Simulation summary

harmonic transition-state theory on RPBE//rev-vdW-DF2 run on reaction Rh(Me-amd)(CO)2* → Rh(CH3NC(CH3)NCH2)(CO)2* + H* on Rh(111) precovered with 1.9 Me-amd per nm², 1.57 nm² cell, Me-amd: N,N'-dimethylacetamidinate (remark: may be too fast, as any rise to the separated fragments isn't counted) finished: log10 of the forward rate constant in s⁻¹ (200 °C) = -0.1, log10 of the forward rate constant in s⁻¹ (300 °C) = 1.9, log10 of the forward rate constant in s⁻¹ (400 °C) = 3.3, log10 of the reaction probability per collision from the gas (300 °C, if the layer doesn't block it) = -18.5
harmonic transition-state theory on optB88-vdW//rev-vdW-DF2 run on the reaction Zr(CH3)2Cp2* → Zr(cyclo[CCHCHCHCH])(CH3)2(Cp)* + H* on Si-terminated ZrSi2(021) (axes c < a < b) (remark: the same calculation in rev-vdW-DF2 missed its lab check on barriers; a lower path, on which other bonds change too, may exist) finished: log10 of the forward rate constant in s⁻¹ (200 °C) = 0.4, log10 of the forward rate constant in s⁻¹ (300 °C) = 2.4, log10 of the forward rate constant in s⁻¹ (400 °C) = 3.7, log10 of the backward rate constant in s⁻¹ (300 °C, per site at unit coverages) = -3.3, log10 of the reaction probability per collision from the gas (300 °C) = -5.6
harmonic transition-state theory on rev-vdW-DF2 run on decomposition of Al(CH3)2(Cp)* into Al(CH3)2* and (Cp)* on Al/Rh-terminated RhAl(110) (remark: this method missed its lab check on barriers; an adsorbate's ring lies on the surface, and has nearly left its metal; only an estimate, as no saddle converged) finished: log10 of the forward rate constant in s⁻¹ (200 °C) = 10.6, log10 of the forward rate constant in s⁻¹ (300 °C) = 11.2, log10 of the forward rate constant in s⁻¹ (400 °C) = 11.6
harmonic transition-state theory on optB88-vdW//rev-vdW-DF2 run on reaction Al(N(CH3)2)2F* → Al(N(CH3)2)F* + N(CH3)2* on Al-terminated D023-ZrAl3(110) (remark: the same calculation in rev-vdW-DF2 missed its lab check on barriers) finished: log10 of the forward rate constant in s⁻¹ (200 °C) = 4.7, log10 of the forward rate constant in s⁻¹ (300 °C) = 6.2, log10 of the forward rate constant in s⁻¹ (400 °C) = 7.3, log10 of the backward rate constant in s⁻¹ (300 °C, per site at unit coverages) = 4.7, log10 of the reaction probability per collision from the gas (300 °C) = 0.0
harmonic transition-state theory on optB88-vdW//rev-vdW-DF2 run on reaction AlH(CH3)2* → AlH(CH3)* + CH3* on Al-terminated RuAl(100) precovered with 2.5 (EtCp) per nm², supercell area of 1.61 nm² (remark: the same calculation in rev-vdW-DF2 missed its lab check on clean surfaces' barriers; the layer rearranges into a higher form than its reference, and a lower one may exist; the barrier may be too high, as the path starts above the reactants' lowest state; the search may have missed a lower arrangement of the layer; the barrier may be too low, as DFT didn't follow the whole path) finished: log10 of the forward rate constant in s⁻¹ (200 °C) = -2.5, log10 of the forward rate constant in s⁻¹ (300 °C) = 0.2, log10 of the forward rate constant in s⁻¹ (400 °C) = 2.2, log10 of the backward rate constant in s⁻¹ (300 °C, per site at unit coverages) = 2.3
harmonic transition-state theory on r2SCAN+rVV10//rev-vdW-DF2 run on the reaction HCO* → CH* + O* on Si-terminated HfSi(210) (axes b < c < a) (remark: the same calculation in rev-vdW-DF2 missed its lab check on barriers) finished: log10 of the forward rate constant in s⁻¹ (200 °C) = 5.2, log10 of the forward rate constant in s⁻¹ (300 °C) = 6.6, log10 of the forward rate constant in s⁻¹ (400 °C) = 7.6, log10 of the backward rate constant in s⁻¹ (300 °C, per site at unit coverages) = -8.7
harmonic transition-state theory on rev-vdW-DF2 run on reaction Al(C2H5)2(Cp)* → Al(C2H5)(Cp)* + C2H5* on Al-terminated NiAl(100) (remark: this method missed its lab check on barriers; an adsorbate's ring lies on the surface, and has nearly left its metal) finished: log10 of the forward rate constant in s⁻¹ (200 °C) = 8.6, log10 of the forward rate constant in s⁻¹ (300 °C) = 9.3, log10 of the forward rate constant in s⁻¹ (400 °C) = 9.9, log10 of the backward rate constant in s⁻¹ (300 °C, per site at unit coverages) = 5.6
harmonic transition-state theory on rev-vdW-DF2 run on bond-breaking step HCHO* → CH2* + O* on oxygen-precovered ruthenium (0001), 11.8 O nm⁻², supercell area of 1.02 nm² (remark: this method missed its lab check on clean surfaces' barriers; the barrier may be too high, as the path starts above the reactants' lowest state; the layer rearranges into a higher form than its reference, and a lower one may exist) finished: log10 of the forward rate constant in s⁻¹ (200 °C) = -0.3, log10 of the forward rate constant in s⁻¹ (300 °C) = 2.0, log10 of the forward rate constant in s⁻¹ (400 °C) = 3.7, log10 of the backward rate constant in s⁻¹ (300 °C, per site at unit coverages) = 1.3, log10 of the reaction probability per collision from the gas (300 °C, if the layer doesn't block it) = -12.0
harmonic transition-state theory on rev-vdW-DF2 run on Ni(PF3)3* → Ni(PF3)2* + PF3* on the Ni/Si-terminated NiSi(010) surface (b < a < c) (remark: this method missed its lab check on barriers; the surface itself rearranges) finished: log10 of the forward rate constant in s⁻¹ (200 °C) = 10.4, log10 of the forward rate constant in s⁻¹ (300 °C) = 10.7, log10 of the forward rate constant in s⁻¹ (400 °C) = 10.9
harmonic transition-state theory on optB88-vdW//rev-vdW-DF2 run on Si3H8* → SiH3SiH2* + SiH3* on O-precovered, Si-terminated Mo3Si(110) (17.0 O/nm²), supercell area of 1.35 nm² (remark: the same calculation in rev-vdW-DF2 missed its lab check on clean surfaces' barriers; the surface itself rearranges; the layer rearranges into a lower form than its reference; an adsorbed state may be short-lived; it may split as it lands; the layer has a lower arrangement that the search missed; the program warned about an electronic state; counts from the reactant's rearranged layer; the top may be too high, as its layer is in a higher form than the reactant's; the search may have missed a lower arrangement of the layer; may include a further rebuilding of the surface; no saddle, and the path may rise further) finished: log10 of the forward rate constant in s⁻¹ (200 °C) = -17.6, log10 of the forward rate constant in s⁻¹ (300 °C) = -12.1, log10 of the forward rate constant in s⁻¹ (400 °C) = -8.1
harmonic transition-state theory on RPBE//rev-vdW-DF2 run on splitting of adsorbed Ta(CH3)2(NH)Cl2 into adsorbed Ta(CH3)2NCl2 and one hydrogen adatom on the nitrogen-terminated (10-11) plane of epsilon-phase TaN (remark: the barrier may be far too high, as the path may not begin at the reactant's lowest pose) finished: log10 of the forward rate constant in s⁻¹ (200 °C) = 4.4, log10 of the forward rate constant in s⁻¹ (300 °C) = 6.2, log10 of the forward rate constant in s⁻¹ (400 °C) = 7.4
harmonic transition-state theory on RPBE//rev-vdW-DF2 run on reaction Co(iPr-amd)2* → Co(CH3CH(CH3)NC(CH2)NCH(CH3)CH3)(iPr-amd)* + H* on Si-terminated CoSi2(111) precovered with 4.0 I per nm², 1.49 nm² cell, iPr-amd: N,N'-diisopropylacetamidinate (remark: may be too fast, as any rise to the separated fragments isn't counted; may be bound too weakly, as this method favours another spin; the reactant is unbound in this method, so this means little) finished: log10 of the forward rate constant in s⁻¹ (200 °C) = -11.2, log10 of the forward rate constant in s⁻¹ (300 °C) = -7.2, log10 of the forward rate constant in s⁻¹ (400 °C) = -4.3